Simulation summary

[DFT-LDA] Ge5SiAsP5 (Cm), sheet, 2 layers: theoretical Eg = 0.74 eV